First-principles data

Sr2PdGa7 in P-4m2 | DFT-r2SCAN | elastic stiffness constant C11: 99.4 GPa | elastic stiffness constant C12: 34.5 GPa | elastic stiffness constant C13: 48.7 GPa | elastic stiffness constant C33: 110 GPa | elastic stiffness constant C44: 15.7 GPa | elastic stiffness constant C66: 29.6 GPa
Ba2InGa3Ge4 in P-4m2 | DFT-r2SCAN | Ge 4p electron count per atom (filled states): 3.0 | occupied Ge 4p band center relative to the Fermi level: -3.19 eV
ZnCo2Cl6 in C2/c | r2SCAN+U+rVV10 | ⟨q_Bader⟩(Zn): 1.19 e | ⟨q_Bader⟩(Co): 1.24 e | ⟨q_Bader⟩(Cl): -0.61 e
Y2NiPdC in P4/mmm | DFT-r2SCAN | ⟨q_Bader⟩(Y): 1.73 e | ⟨q_Bader⟩(Ni): -0.24 e | ⟨q_Bader⟩(Pd): -1.59 e | ⟨q_Bader⟩(C): -1.64 e
MgV2Rh3Sb3 in Cc | DFT-r2SCAN | principal component of the electric field gradient at the magnesium site: -0.27 ×10²¹ V/m² | electric field gradient asymmetry η at the magnesium nucleus: 0.56 | Mg quadrupolar coupling magnitude: 1.28 MHz | highest-frequency Mg NQR line: 0.364 MHz
La3PO3 in C2/m | DFT-HSE06 | calculated Eg (direct): 1.97 eV | calculated band-gap energy (incl. SOC): 1.88 eV
NiCu2Zn in P4/mmm | DFT-r2SCAN | Drude plasma frequency: 6.00 eV | Fermi velocity vF (rms): 8.11 ×10⁵ m/s | bulk resistivity × electron mean free path: 11.6 ×10⁻¹⁶ Ω m² | min. plasma freq.: 4.53 eV | largest intraband plasma frequency: 6.61 eV | electrical resistivity times electron mean free path (ρ·λ) for transport along the best axis: 9.78 ×10⁻¹⁶ Ω m²
AuSn3Sb2 in Immm | r2SCAN+rVV10 | reflectivity (450 nm): 80 % | reflectivity (550 nm): 80 % | reflectivity (633 nm): 82 % | reflectivity (650 nm): 82 %